With ωB97M-V/SMD//B3LYP-D4 with 12 explicit outer waters, we obtain for the reaction [WO2(C2H3O2)(OH)2(H2O)]⁻ + C2H4O2 ⇌ [WO2(C2H3O2)2(OH)(H2O)]⁻ + H2O in aqueous solution (ligand, in any protonation state: acetate) (remark: not checked against measurements, and ωB97M-V/SMD's mean absolute error on binding constants is 2.5 log units) a log_10 K (25 °C) of 0.8 and a standard Gibbs free energy change for the reaction at 25 °C of -4.7 kJ mol⁻¹. With r²SCAN-D4/SMD//B3LYP-D4 with no outer waters, we obtain for the reaction [Mo(OH)4(H2O)2] + C4H6O6 ⇌ [Mo(C4H3O6)(OH)(H2O)2] + 3 H2O in aqueous solution (ligand, in any protonation state: L-tartrate) (remark: not checked against measurements, and ωB97M-V/SMD's mean absolute error on binding constants is 9.3 log units) a log_10 K (25 °C) of 12.1. With PBE0-D3(BJ)/SMD//B3LYP-D4 with 12 explicit outer waters, we obtain for the reaction of [Zr(C2H3O2)(OH)(H2O)5]²⁺ with C2H4O2 in water to give [Zr(C2H3O2)2(H2O)4]²⁺ and 2 H2O (ligand, in any protonation state: acetate) (remark: not checked against measurements, and ωB97M-V/SMD's mean absolute error on binding constants is 2.5 log units) a log_10 K (25 °C) of 2.7. With r²SCAN-D4/SMD//B3LYP-D4 with no outer waters, we obtain for the reaction [AsO2(H3SiO4)(OH)]⁻ + H4SiO4 ⇌ [AsO2(H3SiO4)2]⁻ + H2O in aqueous solution (ligand, in any protonation state: silicate) (remark: not checked against measurements, and ωB97M-V/SMD's mean absolute error on binding constants is 9.3 log units) a log_10 K (25 °C) of -0.7. Calculations on the association of [WO3(OH)]⁻ with C2H5NO2 in aqueous solution, yielding [WO2(C2H4NO2)(OH)2]⁻ (ligand, in any protonation state: acetohydroxamate) with ωB97M-V/SMD//B3LYP-D4 with 12 explicit outer waters (remark: not checked against measurements, and ωB97M-V/SMD's mean absolute error on binding constants is 2.5 log units) yield a log_10 K (25 °C) of 5.4 and a standard Gibbs free energy change for the reaction at 25 °C of -31.0 kJ mol⁻¹. Calculations on the aqueous ligand substitution [NbO(H2PO4)(OH)2(H2O)2] + H3PO4 → [NbO(H2PO4)2(OH)(H2O)2] + H2O (ligand, in any protonation state: phosphate) with r²SCAN-D4/SMD//B3LYP-D4 with no outer waters (remark: not checked against measurements, and ωB97M-V/SMD's mean absolute error on binding constants is 9.3 log units) yield a log_10 K (25 °C) of 6.4. Calculations on the aqueous equilibrium [TaO(OH)3(H2O)2] + C6H9N3O2 ⇌ [TaO(C6H8N3O2)(OH)2] + 3 H2O (ligand, in any protonation state: L-histidinate) with ωB97M-V/SMD//B3LYP-D4 with 12 explicit outer waters (remark: not checked against measurements, and ωB97M-V/SMD's mean absolute error on binding constants is 2.5 log units) yield a log_10 K (25 °C) of 0.4 and a standard Gibbs free energy change for the reaction at 25 °C of -2.1 kJ mol⁻¹. With ωB97M-V/SMD//B3LYP-D4 with no outer waters, we obtain for the aqueous ligand substitution [MoO(OH)3(H2O)] + C4H6O6 → [MoO(C4H4O6)(OH)(H2O)2] + H2O (ligand, in any protonation state: L-tartrate) (remark: not checked against measurements, and ωB97M-V/SMD's mean absolute error on binding constants is 9.3 log units) a log_10 K (25 °C) of 4.0 and a standard Gibbs free energy change for the reaction at 25 °C of -23.0 kJ mol⁻¹. With r²SCAN-D4/SMD//B3LYP-D4 with 12 explicit outer waters, we obtain for the binding of C2H2O4 to aqueous [As(C2O4)(OH)4]⁻, giving [As(C2O4)2(OH)2]⁻ with release of 2 H2O (ligand, in any protonation state: oxalate) (remark: not checked against measurements, and ωB97M-V/SMD's mean absolute error on binding constants is 2.5 log units) a log_10 K (25 °C) of -1.9. Calculations on the reaction of [Hf(OH)2(H2O)6]²⁺ with C6H6O3 in water to give [Hf(C6H5O3)(OH)(H2O)4]²⁺ and 3 H2O (ligand, in any protonation state: maltolate) with ωB97M-V/C-PCM//B3LYP-D4 with no outer waters (remark: not checked against measurements, and ωB97M-V/SMD's mean absolute error on binding constants is 9.3 log units) yield a log_10 K (25 °C) of 12.8. Calculations on the aqueous equilibrium [WO(C6H4O2)(C6H5O2)(OH)] + C6H6O2 ⇌ [WO(C6H4O2)(C6H5O2)2] + H2O (ligand, in any protonation state: catecholate) with PBE0-D3(BJ)/SMD//B3LYP-D4 with 12 explicit outer waters (remark: not checked against measurements, and ωB97M-V/SMD's mean absolute error on binding constants is 2.5 log units) yield a log_10 K (25 °C) of -4.6. Calculations on the aqueous equilibrium [WO3(OH)]⁻ + C2H6O2 ⇌ [WO2(C2H4O2)(OH)(H2O)]⁻ (ligand, in any protonation state: ethylene glycol) with PBE0-D3(BJ)/SMD//B3LYP-D4 with no outer waters (remark: not checked against measurements, and ωB97M-V/SMD's mean absolute error on binding constants is 9.3 log units) yield a log_10 K (25 °C) of -2.2. Calculations on the reaction [TaO(H3SiO4)(OH)3(H2O)]⁻ + H4SiO4 ⇌ [Ta(H3SiO4)2(OH)4]⁻ + H2O in aqueous solution (ligand, in any protonation state: silicate) with PBE0-D3(BJ)/SMD//B3LYP-D4 with no outer waters (remark: not checked against measurements, and ωB97M-V/SMD's mean absolute error on binding constants is 9.3 log units) yield a log_10 K (25 °C) of 5.5. Calculations on the reaction [Sb(OH)3] + C10H16N2O8 ⇌ [Sb(C10H13N2O8)] + 3 H2O in aqueous solution (ligand, in any protonation state: ethylenediaminetetraacetate) with r²SCAN-D4/SMD//B3LYP-D4 with no outer waters (remark: not checked against measurements, and ωB97M-V/SMD's mean absolute error on binding constants is 9.3 log units) yield a log_10 K (25 °C) of 12.0. Calculations on the reaction [WO2(HPO4)(OH)(H2O)2]⁻ + H3PO4 ⇌ [WO2(H2PO4)2(OH)(H2O)]⁻ + H2O in aqueous solution (ligand, in any protonation state: phosphate) with ωB97M-V/C-PCM//B3LYP-D4 with no outer waters (remark: not checked against measurements, and ωB97M-V/SMD's mean absolute error on binding constants is 9.3 log units) yield a log_10 K (25 °C) of 9.2. Calculations on the reaction of [TiO(H2O)5]²⁺ with C3H6O3 in water to give [Ti(C3H5O3)(OH)(H2O)3]²⁺ and 2 H2O (ligand, in any protonation state: L-lactate) with ωB97M-V/C-PCM//B3LYP-D4 with no outer waters (remark: not checked against measurements, and ωB97M-V/SMD's mean absolute error on binding constants is 9.3 log units) yield a log_10 K (25 °C) of 1.1. With ωB97M-V/SMD//B3LYP-D4 with 12 explicit outer waters, we obtain for [Zr(C5H7O2)(OH)(H2O)4]^2+ + C5H8O2 <=> [Zr(C5H7O2)2(H2O)4]^2+ + H2O (aqueous) (ligand, in any protonation state: acetylacetonate) (remark: not checked against measurements, and ωB97M-V/SMD's mean absolute error on binding constants is 2.5 log units) a log_10 K (25 °C) of 7.1 and a standard Gibbs free energy change for the reaction at 25 °C of -40.3 kJ mol⁻¹. Calculations on the aqueous equilibrium [Hf(OH)6]²⁻ + C2H5NO2 ⇌ [Hf(C2H3NO2)(OH)4]²⁻ + 2 H2O (ligand, in any protonation state: acetohydroxamate) with LC-ωPBE-D3(BJ)/SMD//B3LYP-D4 with no outer waters (remark: not checked against measurements, and ωB97M-V/SMD's mean absolute error on binding constants is 9.3 log units) yield a log_10 K (25 °C) of 5.6. With ωB97M-V/SMD//B3LYP-D4 with no outer waters, we obtain for the reaction [MoO2(C2O4)2]²⁻ + C2H2O4 ⇌ [MoO2(C2HO4)2(C2O4)]²⁻ in aqueous solution (ligand, in any protonation state: oxalate) (remark: not checked against measurements, and ωB97M-V/SMD's mean absolute error on binding constants is 9.3 log units) a log_10 K (25 °C) of -4.3 and a standard Gibbs free energy change for the reaction at 25 °C of 24.4 kJ mol⁻¹. Calculations on the aqueous ligand substitution [Zr(OH)4(H2O)2] + C6H6O → [Zr(C6H5O)(OH)3(H2O)2] + H2O (ligand, in any protonation state: phenolate) with ωB97M-V/SMD//B3LYP-D4 with 12 explicit outer waters plus a DLPNO-CCSD(T) correction found without them (remark: not checked against measurements, and ωB97M-V/SMD's mean absolute error on binding constants is 2.5 log units) yield a log_10 K (25 °C) of 3.6. With r²SCAN-D4/SMD//B3LYP-D4 with no outer waters, we obtain for the aqueous equilibrium [TiO(OH)4]²⁻ + C7H6O3 ⇌ [Ti(C7H4O3)(OH)4]²⁻ + H2O (ligand, in any protonation state: salicylate) (remark: not checked against measurements, and ωB97M-V/SMD's mean absolute error on binding constants is 9.3 log units) a log_10 K (25 °C) of 13.5. With ωB97M-V/SMD//B3LYP-D4 with no outer waters, we obtain for the reaction [Ge(OH)6]²⁻ + C9H7NO ⇌ [Ge(C9H6NO)(OH)5]²⁻ + H2O in aqueous solution (ligand, in any protonation state: 8-hydroxyquinolinate) (remark: not checked against measurements, and ωB97M-V/SMD's mean absolute error on binding constants is 9.3 log units) a log_10 K (25 °C) of -0.1 and a standard Gibbs free energy change for the reaction at 25 °C of 0.3 kJ mol⁻¹. With DLPNO-CCSD(T)/CBS//B3LYP-D4 plus ωB97M-V/SMD solvation with no outer waters, we obtain for the association of [MoO3(OH)]⁻ with C4H6O5 in aqueous solution, yielding [MoO2(C4H4O5)(OH)(H2O)]⁻ (ligand, in any protonation state: L-malate) (remark: not checked against measurements, and ωB97M-V/SMD's mean absolute error on binding constants is 9.3 log units) a log_10 K (25 °C) of 2.2. With DLPNO-CCSD(T)/CBS//B3LYP-D4 plus ωB97M-V/SMD solvation with no outer waters, we obtain for the reaction [WO4]²⁻ + C7H6O3 ⇌ [WO2(C7H4O3)(OH)2]²⁻ in aqueous solution (ligand, in any protonation state: salicylate) (remark: not checked against measurements, and ωB97M-V/SMD's mean absolute error on binding constants is 9.3 log units) a log_10 K (25 °C) of 3.9.